Calculated properties

barium nickel ruthenium telluride Ba₂NiRuTe₆ (P2/m, monoclinic)
functional: DFT-r2SCAN
cell volume per atom: 32.4 Å^3/atom